HSE06-D3(BJ) on r2SCAN+rVV10 geometries predicts that AA-stacked bilayer MoSe2 (parallel, AbA AbA) (under a vertical pressure of 0.5 GPa, sites lettered from the bottom, anions in capitals) (remark: not checked against measurements; sensitive to the layer spacing, which this method didn't relax) has a stacking energy (enthalpy) relative to AbA BcB of 153.23 meV per unit cell.

rev-vdW-DF2 gives the midpoint geometry between the AbA-BcB and AbA-CaC stacking orders of R-type bilayer WSe2 (under a vertical pressure of 1 GPa, sites lettered from the bottom, anions in capitals) (remark: not checked against measurements; sensitive to the choice of valence shells) a stacking energy (enthalpy) relative to AbA BcB of 23.07 meV per unit cell and a vdW gap d_vdW (atomic plane to atomic plane) of 3.175 angstrom.

rev-vdW-DF2 predicts that AA-stacked bilayer MoS2 (parallel, AbA AbA) (under a vertical pressure of 0.5 GPa, sites lettered from the bottom, anions in capitals) (remark: not checked against measurements; sensitive to the choice of valence shells) has a stacking energy (enthalpy) relative to AbA BcB of 87.82 meV per unit cell and a vdW gap d_vdW (atomic plane to atomic plane) of 3.562 angstrom.

r2SCAN+rVV10 gives a parallel bilayer of H-MoTe2 with its upper layer shifted 5/12 of the cell's long diagonal from AbA AbA stacking (under a vertical pressure of 2 GPa, sites lettered from the bottom, anions in capitals, AbA BcB is at 1/3) (remark: not checked against measurements) a stacking energy (enthalpy) relative to AbA BcB of 20.10 meV per unit cell, a vdW gap d_vdW (atomic plane to atomic plane) of 3.369 angstrom and a dipole potential step (upper vacuum relative to lower vacuum) of -53.4 mV.